Relaxed structures from a DFT study of these cases:
- the reaction Zr(NH2)* + F* + NH3(g) → Zr(NH2)2* + HF(g) at a top Zr atom (originally bonded to 6 F; already out on the surface, 6.4 Å from its lattice site) on fluorinated monoclinic ZrO2(-111), with 18.0 F per nm²
- the reaction Zr(NH2)2* + 2 F* → Zr vacancy + ZrF2(NH2)2(g) at a top Zr atom (originally bonded to 6 F; already out on the surface, 6.4 Å from its lattice site) on fluorinated monoclinic ZrO2(-111), with 18.0 F per nm²
- the reaction Zr* + 4 F* → Zr vacancy + ZrF4(g) at a top Zr atom (originally bonded to 6 F; already out on the surface, 6.4 Å from its lattice site) on fluorinated monoclinic ZrO2(-111), with 18.0 F per nm²
- the reaction Zr* + 4 F* + 2 NH3(g) → Zr vacancy + ZrF2(NH2)2(g) + 2 HF(g) at a top Zr atom (originally bonded to 6 F; already out on the surface, 6.4 Å from its lattice site) on fluorinated monoclinic ZrO2(-111), with 18.0 F per nm²
- a top Zr atom (originally bonded to 6 F; already out on the surface, 6.4 Å from its lattice site) carrying 1 NH2 (the surface has 1 F fewer) on fluorinated monoclinic ZrO2(-111), with 18.0 F per nm²
- a top Zr atom (originally bonded to 6 F; already out on the surface, 6.4 Å from its lattice site) carrying 2 NH2 (the surface has 2 F fewer) on fluorinated monoclinic ZrO2(-111), with 18.0 F per nm²

They can include metastable forms and reference structures, such as a clean host or a free molecule. Learned potentials proposed many of the starting structures, and made any amorphous part.

A slab (F46H4N2O48Zr36), relaxed in r2SCAN+rVV10 with the first 48 atoms held:
136
Lattice="11.9703 0 0 -4.9808 11.1149 0 0 0 30" pbc="T T F"
F 9.416 1.998 6.005
F 3.769 5.708 6.004
F -1.879 9.416 6
F 6.556 1.361 6.582
F 0.907 5.067 6.582
F 7.224 8.771 6.582
F 2.499 2.951 6.812
F 8.819 6.657 6.812
F 3.168 10.36 6.813
F -0.054 2.424 6.918
F 6.268 6.127 6.92
F 0.618 9.832 6.919
F 1.662 0.015 7.116
F 7.983 3.722 7.116
F 2.332 7.427 7.116
F 10.669 0.321 7.457
F 5.018 4.027 7.457
F -0.633 7.733 7.457
Zr 9.733 2.516 7.792
Zr 4.082 6.221 7.793
Zr -1.568 9.925 7.79
O 4.276 0.652 7.855
O -1.375 4.358 7.854
O 4.945 8.062 7.856
Zr 6.382 0.217 8.083
Zr 0.73 3.923 8.081
Zr 7.05 7.628 8.082
Zr 3.832 2.529 8.253
Zr -1.818 6.235 8.253
Zr 4.502 9.94 8.254
F 8.421 0.907 8.529
F 2.77 4.612 8.528
F -2.88 8.319 8.529
Zr 0.496 0.382 8.725
Zr 6.815 4.087 8.724
Zr 1.165 7.793 8.724
F 1.828 2.098 8.913
F 8.149 5.802 8.914
F 2.499 9.507 8.915
O 5.924 2.207 8.965
O 0.273 5.912 8.964
O 6.593 9.617 8.966
O -0.662 2.122 9.224
O 5.658 5.827 9.225
O 0.008 9.533 9.225
O 8.57 3.279 9.473
O 2.92 6.984 9.473
O -2.73 10.69 9.473
O 3.843 2.95 10.217
O -1.804 6.656 10.202
O 4.529 10.406 10.187
O 1.013 3.931 10.545
O 7.339 7.632 10.538
O 6.66 0.253 10.557
O 0.231 0.311 10.815
O 6.552 4.004 10.825
O 0.89 7.7 10.842
Zr 6.199 9.428 11.129
Zr 5.545 2.047 11.175
Zr -0.087 5.732 11.162
O 4.91 7.855 11.229
O 4.246 0.458 11.33
Zr -0.26 2.359 11.285
O -1.396 4.156 11.323
Zr 0.403 9.773 11.349
Zr 6.034 6.073 11.354
Zr 8.614 3.555 11.488
Zr 2.962 7.241 11.536
Zr -2.682 10.98 11.51
O 9.762 1.752 11.615
O 4.088 5.426 11.597
O -1.576 9.158 11.608
Zr 8.45 0.163 11.769
Zr 2.808 3.847 11.837
Zr -2.859 7.56 11.763
O 2.467 9.313 12.028
O 1.769 1.882 12.096
O 8.081 5.581 12.099
O -3.978 9.416 12.314
O 7.363 2.019 12.376
O 1.686 5.665 12.369
O 4.51 2.891 12.734
O -1.187 6.619 12.681
O 5.16 10.251 12.672
F -0.17 2.767 13.373
O 6.056 6.488 13.421
O 0.494 10.106 13.402
F 8.918 3.796 13.649
O 3.346 7.494 13.617
O -2.336 11.11 13.791
O 8.101 0.03 13.88
O -3.283 7.471 13.909
O 2.422 3.718 13.981
F 0.82 7.581 14.025
O 0.189 0.183 14.222
Zr 7.673 5.523 14.215
Zr 2.237 9.224 14.156
Zr 1.454 1.776 14.271
O 6.533 3.832 14.406
F 0.002 5.184 14.46
Zr -3.56 9.488 14.467
F 5.673 1.365 14.659
Zr 7.744 2.079 14.676
Zr 1.979 5.744 14.719
Zr -1.216 6.973 14.71
Zr 5.233 10.955 14.662
O 9.791 1.757 14.831
Zr 4.54 3.447 14.798
F 6.372 8.858 14.796
O 4.082 5.381 15.039
O -1.561 8.977 14.984
Zr -0.617 10.785 15.088
Zr 4.878 7.225 15.169
F 4.027 9.319 15.349
F 3.301 1.724 15.36
F 9.388 5.66 15.464
F 6.739 6.318 15.836
F 1.157 9.814 15.791
F 2.611 7.386 15.862
F 8.468 3.367 16.193
F 7.706 0.981 16.294
N 0.579 2.203 16.25
F -0.069 6.947 16.267
F -3.636 10.077 16.321
F 1.838 4.795 16.377
H 0.967 3.089 16.591
F 5.071 3.119 16.605
N 10.625 0.102 16.8
Zr 10.312 2.421 16.821
H 0.974 1.477 16.854
F 4.983 7.611 17.024
F -0.876 10.947 16.953
F -0.983 4.188 17.091
H 6.532 10.832 17.114
H 4.944 10.851 17.445
F 9.718 2.08 18.587

A slab (F46H4N2O48Zr36), relaxed in r2SCAN+rVV10 with the first 48 atoms held:
136
Lattice="11.9703 0 0 -4.9808 11.1149 0 0 0 30" pbc="T T F"
F 9.416 1.998 6.005
F 3.769 5.708 6.004
F -1.879 9.416 6
F 6.556 1.361 6.582
F 0.907 5.067 6.582
F 7.224 8.771 6.582
F 2.499 2.951 6.812
F 8.819 6.657 6.812
F 3.168 10.36 6.813
F -0.054 2.424 6.918
F 6.268 6.127 6.92
F 0.618 9.832 6.919
F 1.662 0.015 7.116
F 7.983 3.722 7.116
F 2.332 7.427 7.116
F 10.669 0.321 7.457
F 5.018 4.027 7.457
F -0.633 7.733 7.457
Zr 9.733 2.516 7.792
Zr 4.082 6.221 7.793
Zr -1.568 9.925 7.79
O 4.276 0.652 7.855
O -1.375 4.358 7.854
O 4.945 8.062 7.856
Zr 6.382 0.217 8.083
Zr 0.73 3.923 8.081
Zr 7.05 7.628 8.082
Zr 3.832 2.529 8.253
Zr -1.818 6.235 8.253
Zr 4.502 9.94 8.254
F 8.421 0.907 8.529
F 2.77 4.612 8.528
F -2.88 8.319 8.529
Zr 0.496 0.382 8.725
Zr 6.815 4.087 8.724
Zr 1.165 7.793 8.724
F 1.828 2.098 8.913
F 8.149 5.802 8.914
F 2.499 9.507 8.915
O 5.924 2.207 8.965
O 0.273 5.912 8.964
O 6.593 9.617 8.966
O -0.662 2.122 9.224
O 5.658 5.827 9.225
O 0.008 9.533 9.225
O 8.57 3.279 9.473
O 2.92 6.984 9.473
O -2.73 10.69 9.473
O 3.838 2.946 10.207
O -1.811 6.645 10.205
O 4.529 10.412 10.188
O 6.663 0.235 10.535
O 1.007 3.938 10.528
O 7.326 7.637 10.541
O 0.228 0.307 10.821
O 6.545 4.006 10.814
O 0.895 7.695 10.845
Zr 5.572 2.02 11.132
Zr 6.204 9.441 11.145
Zr -0.107 5.741 11.157
O 4.257 0.464 11.311
Zr -0.27 2.355 11.289
O -1.39 4.151 11.344
Zr 6.021 6.076 11.329
O 4.898 7.867 11.252
Zr 0.391 9.774 11.347
Zr 8.604 3.539 11.495
Zr 2.957 7.247 11.537
O -1.586 9.149 11.546
Zr -2.691 10.97 11.535
O 9.775 1.759 11.626
O 4.058 5.434 11.584
Zr 8.447 0.173 11.782
Zr 2.775 3.845 11.795
Zr -2.86 7.586 11.768
O 2.467 9.313 12.034
O 1.719 1.909 12.115
O 8.081 5.579 12.067
O 7.382 2.004 12.314
O -3.979 9.398 12.343
O 1.648 5.65 12.403
O 4.524 2.939 12.673
O -1.154 6.639 12.702
O 5.141 10.303 12.667
O 6.022 6.463 13.399
O 0.428 9.98 13.404
F -0.215 2.766 13.466
O 2.738 0.031 13.631
F 9.161 3.908 13.697
O 3.284 7.448 13.654
O 8.065 0.01 13.911
O 2.445 3.695 13.94
O -3.259 7.458 13.899
Zr 7.658 5.576 14.134
Zr 2.191 9.23 14.145
O 0.179 0.171 14.167
O 6.655 3.814 14.177
F 0.818 7.454 14.231
F 5.616 1.242 14.34
Zr 1.555 1.667 14.291
Zr 4.658 3.427 14.622
F -0.155 5.053 14.59
F 6.229 8.815 14.552
Zr -3.639 9.513 14.618
Zr 2.07 5.667 14.665
Zr -1.254 7.1 14.725
Zr 5.207 10.913 14.677
O 9.717 1.726 14.903
Zr 7.587 1.985 14.903
O 4.133 5.302 15.039
O -1.587 9.026 15.013
Zr 4.867 7.221 15.219
Zr -0.683 10.817 15.152
F 3.428 1.868 15.365
F 3.969 9.279 15.379
Zr -1.393 3.518 15.546
F 9.44 5.575 15.46
F 6.688 6.165 15.824
F 1.066 9.678 15.774
F -2.911 11.07 15.907
F 2.727 7.188 15.961
N 0.388 2.291 16.057
F 5.751 2.804 16.205
F 1.731 4.75 16.316
F 8.045 8.626 16.285
F 7.474 0.753 16.363
N 8.533 3.306 16.409
F -0.387 6.88 16.421
F 5.908 10.765 16.481
H 0.133 1.443 16.572
H 0.907 2.878 16.712
H 8.085 4.127 16.808
F 4.505 0.133 16.978
F 5.068 7.594 17.052
H 8.62 2.667 17.201
F -1.038 4.168 17.288

A slab (F46H4N2O48Zr36), relaxed in r2SCAN+rVV10 with the first 48 atoms held:
136
Lattice="11.9703 0 0 -4.9808 11.1149 0 0 0 30" pbc="T T F"
F 9.416 1.998 6.005
F 3.769 5.708 6.004
F -1.879 9.416 6
F 6.556 1.361 6.582
F 0.907 5.067 6.582
F 7.224 8.771 6.582
F 2.499 2.951 6.812
F 8.819 6.657 6.812
F 3.168 10.36 6.813
F -0.054 2.424 6.918
F 6.268 6.127 6.92
F 0.618 9.832 6.919
F 1.662 0.015 7.116
F 7.983 3.722 7.116
F 2.332 7.427 7.116
F 10.669 0.321 7.457
F 5.018 4.027 7.457
F -0.633 7.733 7.457
Zr 9.733 2.516 7.792
Zr 4.082 6.221 7.793
Zr -1.568 9.925 7.79
O 4.276 0.652 7.855
O -1.375 4.358 7.854
O 4.945 8.062 7.856
Zr 6.382 0.217 8.083
Zr 0.73 3.923 8.081
Zr 7.05 7.628 8.082
Zr 3.832 2.529 8.253
Zr -1.818 6.235 8.253
Zr 4.502 9.94 8.254
F 8.421 0.907 8.529
F 2.77 4.612 8.528
F -2.88 8.319 8.529
Zr 0.496 0.382 8.725
Zr 6.815 4.087 8.724
Zr 1.165 7.793 8.724
F 1.828 2.098 8.913
F 8.149 5.802 8.914
F 2.499 9.507 8.915
O 5.924 2.207 8.965
O 0.273 5.912 8.964
O 6.593 9.617 8.966
O -0.662 2.122 9.224
O 5.658 5.827 9.225
O 0.008 9.533 9.225
O 8.57 3.279 9.473
O 2.92 6.984 9.473
O -2.73 10.69 9.473
O 3.84 2.953 10.2
O -1.812 6.652 10.208
O 4.53 10.412 10.19
O 6.662 0.234 10.533
O 1.01 3.94 10.523
O 7.328 7.64 10.549
O 0.228 0.306 10.822
O 6.546 4.005 10.816
O 0.899 7.699 10.844
Zr 5.57 2.018 11.126
Zr -0.108 5.743 11.154
Zr 6.205 9.442 11.152
O 4.257 0.458 11.303
Zr -0.273 2.356 11.282
O -1.391 4.153 11.308
O 4.904 7.866 11.261
Zr 0.388 9.77 11.347
Zr 6.033 6.075 11.353
Zr 8.6 3.553 11.493
Zr 2.962 7.247 11.534
Zr -2.689 10.964 11.534
O 9.774 1.765 11.628
O 4.068 5.433 11.605
O -1.589 9.145 11.553
Zr 8.45 0.175 11.777
Zr 2.77 3.85 11.783
Zr -2.867 7.575 11.785
O 2.471 9.317 12.037
O 1.722 1.911 12.111
O 8.085 5.588 12.078
O 7.383 1.997 12.314
O 1.651 5.659 12.397
O -3.981 9.399 12.355
O 4.484 2.904 12.654
O -1.141 6.634 12.71
O 5.135 10.311 12.675
F -0.214 2.78 13.444
O 6.062 6.482 13.42
O 0.422 9.96 13.407
O 2.74 0.027 13.629
F 9.206 3.951 13.626
O 3.292 7.447 13.65
O 8.05 0.029 13.918
O 2.45 3.715 13.942
O -3.244 7.457 13.921
O 6.61 3.821 14.036
Zr 2.198 9.232 14.141
O 0.174 0.199 14.169
Zr 7.678 5.534 14.188
F 0.836 7.467 14.239
F 5.619 1.228 14.303
Zr 1.563 1.679 14.272
Zr 4.656 3.447 14.58
F -0.091 5.054 14.633
F 6.237 8.845 14.552
Zr -3.64 9.523 14.624
Zr 2.093 5.687 14.663
Zr -1.23 7.123 14.723
Zr 5.208 10.943 14.684
Zr 7.558 1.988 14.849
O 9.676 1.763 14.889
O 4.149 5.317 15.029
O -1.589 9.041 15.047
Zr -0.683 10.828 15.148
Zr 4.893 7.235 15.205
F 3.449 1.877 15.343
F 3.983 9.299 15.362
Zr -1.423 3.522 15.499
F -2.45 5.595 15.453
F 6.69 6.156 15.837
F 1.099 9.739 15.775
F 8.363 3.592 15.936
F -2.924 11.106 15.901
N 0.448 2.431 16.019
F 2.749 7.222 15.953
F 5.812 2.82 16.128
F 8.033 8.658 16.299
F 7.521 0.88 16.389
F 1.794 4.816 16.363
F -0.372 6.893 16.433
F 5.905 10.803 16.479
H 0.225 1.649 16.638
H 1.023 3.084 16.558
F 4.498 0.153 16.974
F 5.098 7.631 17.034
N -1.49 3.724 17.483
H 9.642 4.034 17.96
H -0.736 3.632 18.149
